Simulation summary

silicon, As_Si–N_i pair, charge +1, spin 1/2, about C1 symmetry, nucleus: Si with 1 N at 1.74 Å and 3 Si at 2.29 to 2.63 Å, with the most spin; r²SCAN on HSE06 geometries (remark: this charge is never the stable one); N↑ − N↓ in the atom's Voronoi cell: 0.410 electrons